Computed values

Mg2Sn3S3Se2 in #166 / DFT-PBEsol (remark: without LO-TO splitting) / highest Γ-point phonon frequency: 290 cm-1